Simulation summary

## ZrGaSe (No. 129), neutral Ga antisite on the Zr site, 24-site supercell
LDA results
DOS near EF (about ±0.4 eV): 0.492 states/eV per atom